Simulation summary

We ran PET-OMat-S (machine-learned potential) on Ge2 S3 Sb6 Sn1 Te9 (space group Cm, #8) (remark: doubtful: it includes the strain energy of another functional's geometry) and found that its energy of mixing ΔE_mix (reference states: GeSb2STe3 and SnSb2STe3, both in space group R3m) is -0.492 meV per atom.